DFT-r2SCAN run on YScMn3FeGe4 (space group Pmm2), elements: Sc and Y finished: ΔE for the lowest-energy Sc↔Y site swap = -0.03 eV